DFT results

## gas-phase reaction MnCp(CO)2(PMe3) → MnCp(CO)(PMe3) + CO
ωB97M(2)//PBE0-D3(BJ) results
remark: this method missed its lab check; far from the other functionals
bond dissociation enthalpy at 298 K: 321.8 kJ/mol

## (111) interface with fcc Cu below and fcc Rh above, mean of 3 small samples, listed from the bottom up, matched at 13:12 surface cells, strained by up to 1.1%, each crystal's close-packed rows turned from the last one's by 16°, with about 50% of the atoms exchanged at random between the two interfacial planes
r2SCAN + Landauer transport results
remark: this method missed its lab check on sharp joins of pure metals; the mixing is imposed, and needn't be stable; it has moments that may be an artifact
specific resistance: 0.763 fΩ m²

## SiI3N(C(CH3)(NCH3))(CH3) adsorbed at the δ-Ni2Si(100) facet terminated by nickel atoms (cell edges ordered b < a < c)
rev-vdW-DF2 results
remark: a lower, chelated state may have been missed; some starts fell apart, so it may be short-lived
zero-point energy change on adsorption: 0.02 eV
net Bader charge on the adsorbate: 0.07 e
work function change on adsorption (one adsorbate per 1.57 nm²): -0.99 eV
highest harmonic wavenumber of the adsorbate: 3047 cm-1

## InGaZnO4 in the amorphous phase, O atom (bonded to 3 In; 2.85 Å from the defect) at an O vacancy holding two H (charge 0; as two H on metals; the missing O was bonded to 1 In, 1 Ga and 1 Zn; nearest metals Ga at 1.9 Å, Zn at 2.3 Å, In at 2.5 Å, Ga at 2.8 Å and Ga at 3.1 Å)
HSE06 on r2SCAN geometries results
remark: such values missed their lab check; a learned potential made the glass; includes a lasting rearrangement of the glass
quadrupole coupling C_Q of ¹⁷O: 4.20 MHz

## polar orthorhombic (Pca21) ZrO2 with Sc on 6.25% of the cation sites and compensating vacancies on 1.56% of the O sites, unstressed, a single quasi-random Zr30Sc2O63 supercell, uniform P reversal in which polar and spacer layers trade places
LDA results
remark: not checked against measurements
switching barrier: 32.5 meV per formula unit
energy of the reversed state relative to the start, with the dopants left in place: 14.7 meV per formula unit
spontaneous polarization (half the charge switched along c): 51.6 μC/cm²

## adsorbate-free Co(0001) surface, ordered monolayer of the amine C8H19N (R-NH2 → RNH2*, R = octyl), 3.81 molecules/nm², 1 per cell
optB88-vdW on rev-vdW-DF2 geometries results
remark: not checked against measurements; noisy by about 0.05 eV
work function of the uncoated surface: 5.23 eV

## gas-phase dissociative electron attachment e⁻ + Mg(iPr-amd)2 → Mg(iPr-amd)⁻ + iPr-amd, iPr-amd: N,N'-diisopropylacetamidinato
B2GP-PLYP-D3(BJ)//ωB97X-D3(BJ) results
remark: not checked against measurements
thermochemical threshold energy at 0 K: 4.33 eV

## wurtzite CoO(0001) with 5.7 bridging OH per nm² (a model of cobalt's native oxide), bis(ethylcyclopentadienyl)ruthenium adsorbed on a full inhibitor layer of acetylacetone (enol) (bound by Hacac + OH* → C5H7O2* + H2O; 2.8 per nm²), less one molecule per cell,, 1.40 nm² cell
transition-state theory on r2SCAN+rVV10 results
remark: not checked against measurements; with estimated vibrations
Arrhenius activation energy of molecular desorption (250 °C): 0.77 eV
log10 of the prefactor of molecular desorption in s⁻¹ (250 °C): 18.2
log10 of the rate constant of molecular desorption in s⁻¹ (150 °C): 9.0
log10 of the rate constant of molecular desorption in s⁻¹ (250 °C): 10.8
log10 of the rate constant of molecular desorption in s⁻¹ (350 °C): 12.0